DFT results

| crystal | case | theory | remark | mean CN_eff(In) | average In bond length [Å] | average Bader charge of In [e] | mean change in the vectors of bonds distant from the dopant sites [Å] |
|---|---|---|---|---|---|---|---|
| a free-standing (100) film of 6 cation layers cut from β (C2/m) Ga2O3 | indexed on a 12.2 × 3.0 × 5.8 Å cell, 2×1 cell, bare, doped with 1 In for Ga per 35 Å² cell, dopants in the outermost cation layer | r2SCAN+rVV10 | not checked against measurements | 5.0 | 2.108 | 1.95 | 0.00 |